DFT results

r2SCAN+rVV10 predicts that rhombohedral KF$_{3}$ (space group R$\bar{3}$m) has a magnetic moment per atom of 0.00 μB/atom.

DFT (r2SCAN) gives tetragonal KNi$_{2}$Ge$_{2}$ (space group I4/mmm) a formation enthalpy of -0.17 eV per atom.